DFT results

At the DFT-HSE06 level, a neutral V vacancy in Nb2VWC3 (R3m) (28-atom cell) shows an average DOS within approximately ±0.4 eV of the Fermi level of 0.330 states/eV per atom.